Simulation summary

compound, system, functional, remark, G(TS2) − G(separated reactants) for the Si–Ge bond-breaking step at 25 °C [kJ/mol]
the aqueous cleavage of the Si-Ge bond of SiH2(GeH3)-GeH3 (a cluster model of SiGe) by HF, "6 further explicit waters, etchant at 1 mol/L, associative path", LC-ωPBE-D3(BJ)/SMD//B3LYP-D4, "this method missed its lab check; no saddle was found, so a constrained structure stands in for it", 108.5